First-principles data

SevenNet-l3i5 (machine-learned potential) run on Heusler VMn2Al (Fm-3m) finished: average volume per atom = 12.3 Å^3/atom
HSE06@PBE run on defect chalcopyrite ZnGa2Se4 (I-4), +2.25% shear strain between [110] and [001] finished: theoretical lowest direct bandgap = 2.307 eV [experiment: unstrained ZnGa2Se4 (defect chalcopyrite, I-4): band gap 2.2 eV (298 K, approximate)]
WC run on antiperovskite PdCu3N, +3% (110) biaxial strain finished: average volume per atom = 11.6 Å^3/atom
DFT (PBEsol) run on TiHfSrBaO6 (Pmmm, #47), -1% (100) biaxial strain finished: average volume per atom = 12.9 Å^3/atom